Calculations on Ba6SSe3Te2 (C2/m) with r2SCAN+SOC yield a ΔE_f of -2.28 eV per atom.
Calculations on AlIn2Sc (No. 119) with SevenNet-0 (machine-learned potential) yield a ΔE_f of -0.27 eV per atom.